DFT results

MnPd2(013) surface (#62); PET-MAD; non-dissociative CO2 adsorption energy for structures optimised and evaluated with a machine-learning interatomic potential -1.84 eV